DFT results

According to PET-MAD-S 1.6 (machine-learned potential), a neutral In vacancy (site 5 of 5) in Ca3MgIn12 in P4/mmm (32-atom cell, from the pure elements) has a formation energy E_f of 0.6 eV. According to r2SCAN+rVV10, the neutral point defect V_Sr (site 2 of 2) in Sr4FeSbO8 in Cmmm (28-atom cell, from the pure elements) (remark: not the ground state) has a formation energy E_f of 7.0 eV. According to r²SCAN, a neutral B vacancy in W2B in I4/mcm (24-atom cell, W-rich) has a formation energy E_f of 1.2 eV. At the LAK level, the neutral point defect V_Ge (site 1 of 2) in ordered Ge1.5Si1.5N4 in P3 (28-atom cell, from the pure elements) (remark: doubtful: it includes the strain energy of another functional's geometry) shows a formation energy E_f of 9.3 eV. At the GGA-PBEsol level, the neutral point defect Pd_i in BaMgPdZn in R3m (32-atom cell, from the pure elements) shows a formation energy E_f of -0.2 eV. According to r²SCAN, the neutral point defect V_Ni in PtPd4Ni4 in I4/mmm (27-atom cell, from the pure elements) has a formation energy E_f of 1.2 eV. According to HSE06, the neutral point defect Ge_P in Fr2GeP2 in Ibam (30-atom cell, from the pure elements) has a formation energy E_f of 1.3 eV. According to GGA-PBEsol, the neutral point defect Al_Mg (16-fold site) in Mg5Al9 in R-3m (56-atom cell, Mg-rich) has a formation energy E_f of 0.4 eV. According to rev-vdW-DF2, the neutral point defect Mg_Sn in Mg7InSn2 in I4/mmm (30-atom cell, from the pure elements) (remark: doubtful: it includes the strain energy of another functional's geometry) has a formation energy E_f of 1.4 eV. According to OFR2, the neutral point defect Mg_Mo in Mg3MoO6 in R3 (70-atom cell, from the pure elements) (remark: doubtful: it includes the strain energy of another functional's geometry) has a formation energy E_f of 7.8 eV. According to rev-vdW-DF2, a neutral S vacancy (site 5 of 7) in TaSn3S7Se in P3m1 (36-atom cell, from the pure elements) (remark: doubtful: it includes the strain energy of another functional's geometry) has a formation energy E_f of 1.4 eV. According to r²SCAN, the neutral point defect Se_Te in ordered CdSe0.5Te0.5 in P-4m2 (32-atom cell, from the pure elements) has a formation energy E_f of -0.4 eV. At the r2SCAN+D3(BJ) level, the neutral point defect V_O (site 3 of 3) in PtS2O8 in C2/m (33-atom cell, from the pure elements) shows a formation energy E_f of 2.4 eV. At the r²SCAN level, the neutral point defect V_Mo (next to 9 Mo and 5 Ta) in TaMo in P4mm (24-atom cell, Ta-rich) shows a formation energy E_f of 3.8 eV. According to r²SCAN, the neutral point defect In_P (site 2 of 3) in ordered InP0.5As0.5 in Pm (24-atom cell, from the pure elements) (remark: doubtful) has a formation energy E_f of 2.3 eV. At the LDA level, a neutral Sn vacancy (4-fold site) in Sn2Se3 in Cc (30-atom cell, Se-rich) (remark: doubtful: it includes the strain energy of another functional's geometry) shows a formation energy E_f of 1.1 eV.